Calculated properties

Q: What does r²SCAN on HSE06 geometries give for a Ca atom occupying a Ga lattice site neighboring a Mn atom occupying a Ga lattice site in gallium nitride (GaN) (charge -1, spin 2, about Cs symmetry, nucleus: Ga with 4 N at 1.94 to 1.95 Å, 3.12 Å from the atom with the most spin, mean of 2 alike) (remark: the isotropic part lacks core polarization; in a test radical the isotropic part was over 25% off the all-electron value)?
A: The ⁶⁹Ga isotropic hyperfine coupling is 11.1 MHz and the b(⁶⁹Ga) (axial hf term, A∥ = a + 2b) is 0.67 MHz.

Q: What does r²SCAN on HSE06 geometries give for interstitial Ta in zinc-blende GaAs (F-43m) (charge +1, spin 1, about C3v symmetry, nucleus: Ga with 4 As at 2.44 to 2.45 Å, 4.7 Å from the atom with the most spin, mean of 6 alike) (remark: the isotropic part lacks core polarization; in a test radical the isotropic part was over 25% off the all-electron value)?
A: The ⁶⁹Ga isotropic hyperfine coupling is 21.6 MHz and the b(⁶⁹Ga) (axial hf term, A∥ = a + 2b) is 1.10 MHz.

Task: estimate the DD-PBE0 on HSE06 geometries result for Al on Ga's site next to Li on Ga's site in β-Ga2O3 (C2/m) (charge 0, spin 1, on the Ga site with 4 O at a mean 1.84 Å and the Ga site with 6 O at a mean 2.00 Å, about C1 symmetry, nucleus: Ga with 4 O at 1.81 to 1.89 Å, 1.89 Å from the atom with the most spin) (remark: the isotropic part lacks core polarization).
Answer: ⁶⁹Ga isotropic hyperfine coupling -40.2 MHz and b(⁶⁹Ga) (axial hf term, A∥ = a + 2b) 0.64 MHz